First-principles data

Calculations on MoTa5 [Cmmm] with MACE-MPA-0 (machine-learned potential) yield a volume of 17.8 Å³ per atom.